Ti2GaC MAX phase (space group P63/mmc), (10-10) surface, 10.5 Å film
functional: r2SCAN
WF: 3.82 eV